Calculated properties

According to r2SCAN+U, of the electrons alone, at long wavelengths, Rh2WO6 in P42/mnm has a birefringence of 0.196 and a refractive index of 3.234.

At the r2SCAN level, Ga12O17F in Cm shows a formation energy of -2.05 eV per atom.

At the r2SCAN+rVV10 level, Cs2ZnGeTe4 in C2/c shows a shear modulus of 7 GPa and a Young's modulus of 20 GPa.

At the r2SCAN level, Mg2Al7O in R-3m shows a shear modulus of 53 GPa and a Young's modulus of 132 GPa.

At the r2SCAN+rVV10 level, RbBeP in Pnma shows a magnetic moment of 0.00 μB per atom.

At the r2SCAN level, ZrTiO4 in P2/c shows a magnetic moment of 0.00 μB per atom.

At the r2SCAN level, MnNi6Cu in Fm-3m shows a shear modulus of 84 GPa and a Young's modulus of 221 GPa.

At the r2SCAN+rVV10 level, the (0001) surface of Sb2PTe3I3 in P31m shows a surface energy of 0.15 J/m².

According to r2SCAN+rVV10, a (102)-oriented CdSnAsP surface in I212121 has a surface energy of 0.76 J/m².

At the r2SCAN level, Sr2CaAlO4F in Fmmm shows a shear modulus of 68 GPa and a Young's modulus of 167 GPa.

According to r2SCAN+rVV10, SrThP2 in I41/amd has a bulk modulus of 75 GPa.

According to r2SCAN+U+rVV10, WSCl2 in Cmcm has a volume of 24.2 Å³ per atom.

At the r2SCAN level, baddeleyite-type niobium oxynitride shows a shear modulus of 124 GPa and a Young's modulus of 321 GPa.

According to r2SCAN, CsGaTe2 in C2/m has an electronic permittivity by r2SCAN of 5.08.

At the r2SCAN with the gap of HSE06, with independent particles level, Li2Te (lithium telluride) in P63/mmc shows a highest principal long-wave refractive index of 2.31 and an energy of the single oscillator that stands for its dispersion of 6.1 eV.

According to r2SCAN, CaNd3Te4 in R-3m has a formation energy of -1.72 eV per atom.

According to r2SCAN with the gap of HSE06, with independent particles, Hf2IrPtSnBi in Pmm2 has a film's extinction coefficient k at 365 nm of 2.68 and a film's refractive index n at 365 nm of 4.31.

According to r2SCAN+U, K5Ni2O4F in P4/ncc has a magnetic moment of 0.00 μB per atom.

According to PBEsol, HfPd2Ag3 in P4/mmm has a formation energy of -0.37 eV per atom.

According to HSE06, AgCuAl2S4 in I-42m has a formation energy of -0.91 eV per atom.

At the r2SCAN+rVV10 level, Cd4TeSeS2 in I-42m shows a magnetic moment of 0.00 μB per atom.

At the Meep, on r2SCAN with the gap of HSE06 level, MgTaVCoIr2Sb3 in Cm (gap: HSE06, wavelength: 365, period: 100, width: 27, height: 150) shows a wire-grid extinction ratio at 365 nm of 57.6 dB and a wire-grid transmittance at 365 nm of 65 %.

According to r2SCAN, Li3Mn4CoNi4Ge4 in P-43m has a magnetic moment of 1.12 μB per atom.

According to HSE06+D3, (S12)(CO2) in R-3m has a volume of 24.5 Å³ per atom.